First-principles data

formula & system & theory & remark & result \\
\hline
amorphous indium gallium oxide with an atomic In:Ga ratio of 1:2 & O atom (bonded to 3 In and 1 Ga; 3.63 Å from the defect) at interstitial H (charge -1; as a hydroxyl; nearest metals Ga at 2.4 Å, Ga at 2.6 Å, In at 2.6 Å, Ga at 2.7 Å and In at 3.0 Å) & DFT (r2SCAN) & such values missed their lab check; a learned potential made the glass; metals trap two of the electrons, and in HSE06 such forms are almost never as stable as charge +1 & ¹⁷O quadrupolar coupling constant C_Q -2.60 MHz; asymmetry parameter η of the electric field gradient tensor 0.50 \\
amorphous InGaZnO_x (In/Ga/Zn molar ratio 3/2/1) & O atom (bonded to 1 In, 2 Ga and 1 Zn at 1.87 to 2.57 Å), quenched, defect-free, sample ID 8 & DFT (r2SCAN) & such values missed their lab check; a learned potential made the glass & ¹⁷O quadrupolar coupling constant C_Q 2.72 MHz; asymmetry parameter η of the electric field gradient tensor 0.85 \\
amorphous In-Ga oxide (In:Ga = 3:1) & O atom (of a hydroxyl; neighbours In at 2.15 Å (which has 5 O), In at 2.34 Å (6 O), In at 2.37 Å (6 O); H at 0.975 Å; 0.98 Å from the defect) at interstitial H (charge -1; as a hydroxyl; nearest metals In at 2.5 Å, In at 2.5 Å, In at 2.8 Å, In at 3.0 Å and In at 3.3 Å) & LAK on r2SCAN geometries & such values missed their lab check; a learned potential made the glass; it may ionize in a larger cell; metals trap two of the electrons, and in HSE06 such forms are almost never as stable as charge +1; includes a lasting rearrangement of the glass & ¹⁷O quadrupolar coupling constant C_Q -5.99 MHz; asymmetry parameter η of the electric field gradient tensor 0.32 \\
amorphous gallium zinc oxide with an atomic Ga:Zn ratio of 2:1 & O atom (bonded to 3 Ga; 3.19 Å from the defect) at an O vacancy holding one H (charge -1; as H on metal; the missing O was bonded to 3 Ga; nearest metals Ga at 1.6 Å, Ga at 1.7 Å, Ga at 2.2 Å, Zn at 3.3 Å and Ga at 3.5 Å) & LAK on r2SCAN geometries & such values missed their lab check; a learned potential made the glass; metals trap two of the electrons & ¹⁷O quadrupolar coupling constant C_Q 5.13 MHz \\
amorphous indium gallium oxide with an atomic In:Ga ratio of 1:5 & O atom (bonded to 2 Ga; 3.95 Å from the defect) at interstitial H (charge -1; as a hydroxyl; nearest metals Ga at 2.4 Å, Ga at 2.5 Å, Ga at 2.5 Å, Ga at 2.7 Å and Ga at 2.8 Å) & HSE06 on r2SCAN geometries & such values missed their lab check; a learned potential made the glass; metals trap two of the electrons, and in HSE06 such forms are almost never as stable as charge +1 & ¹⁷O quadrupolar coupling constant C_Q -6.31 MHz \\
amorphous InGaZnO_x (In/Ga/Zn molar ratio 2/3/1) & O atom (neighbours Zn at 2.01 Å (which has 3 O), In at 2.12 Å (5 O), In at 2.15 Å (6 O), In at 2.30 Å (6 O); 2.71 Å from the defect) at an O vacancy (charge 0; the missing O was bonded to 2 In, 1 Ga and 1 Zn; nearest metals Zn at 1.6 Å, Ga at 1.7 Å, In at 2.4 Å, In at 2.6 Å and In at 3.5 Å) & HSE06 on r2SCAN geometries & such values missed their lab check; a learned potential made the glass & ¹⁷O quadrupolar coupling constant C_Q 2.66 MHz; asymmetry parameter η of the electric field gradient tensor 0.71 \\
amorphous indium zinc oxide with an atomic In:Zn ratio of 2:1 & O atom (bonded to 2 In and 2 Zn; 3.61 Å from the defect) at an O vacancy (charge 0; the missing O was bonded to 3 In; nearest metals In at 1.7 Å, In at 2.3 Å, In at 2.5 Å, In at 3.0 Å and In at 3.2 Å) & LAK on r2SCAN geometries & such values missed their lab check; a learned potential made the glass; the structure isn't a minimum in HSE06; the sign means little, as η is near 1 & ¹⁷O quadrupolar coupling constant C_Q -1.68 MHz \\
amorphous Ga-Zn oxide (Ga:Zn = 1:1) & O atom (bonded to 3 Zn; to 1 Ga and 2 Zn without the defect; 3.20 Å from the defect) at an O vacancy holding two H (charge 0; as two H on metals; the missing O was bonded to 2 Ga and 1 Zn; nearest metals Ga at 1.7 Å, Ga at 2.9 Å, Ga at 3.1 Å, Zn at 3.6 Å and Ga at 3.7 Å) & HSE06 on r2SCAN geometries & such values missed their lab check; a learned potential made the glass; includes a lasting rearrangement of the glass; the sign means little, as η is near 1 & ¹⁷O quadrupolar coupling constant C_Q 3.88 MHz \\
amorphous In-Zn oxide (In:Zn = 1:2) & O atom (bonded to 4 Zn; 3.76 Å from the defect) at an O vacancy holding two H (charge +2; as one H on metal and a hydroxyl; the missing O was bonded to 1 In and 3 Zn; nearest metals Zn at 1.7 Å, In at 1.9 Å, Zn at 2.2 Å, Zn at 2.7 Å and In at 3.3 Å) & LAK on r2SCAN geometries & such values missed their lab check; a learned potential made the glass & ¹⁷O quadrupolar coupling constant C_Q 1.81 MHz \\
amorphous In-Ga-Zn oxide (In:Ga:Zn = 1:1:4) & O atom (bonded to 1 In, 1 Ga and 2 Zn at 1.84 to 2.19 Å), defect-free, quenched sample 5 & HSE06 on r2SCAN geometries & such values missed their lab check; a learned potential made the glass & ¹⁷O quadrupolar coupling constant C_Q 1.62 MHz \\
In₂O₃ with an amorphous structure & O atom (bonded to 4 In; 3.89 Å from the defect) at an O vacancy holding one H (charge +1; as H on metal; the missing O was bonded to 4 In; nearest metals In at 1.9 Å, In at 2.2 Å, In at 2.2 Å, In at 2.7 Å and In at 3.4 Å) & DFT (r2SCAN) & such values missed their lab check; a learned potential made the glass & ¹⁷O quadrupolar coupling constant C_Q -2.64 MHz; asymmetry parameter η of the electric field gradient tensor 0.47 \\
amorphous indium gallium oxide with an atomic In:Ga ratio of 1:1 & O atom (bonded to 3 In and 1 Ga; 3.38 Å from the defect) at an O vacancy with one H 2.4 Å away (charge -1; as H on metal; the missing O was bonded to 1 In and 2 Ga; the metals nearest to the vacant site are Ga at 1.3 Å, In at 1.9 Å, Ga at 2.2 Å, Ga at 3.6 Å and In at 3.6 Å) & LAK on r2SCAN geometries & such values missed their lab check; a learned potential made the glass; metals trap two of the electrons, and in HSE06 such forms are almost never as stable as charge +1 & ¹⁷O quadrupolar coupling constant C_Q 1.16 MHz \\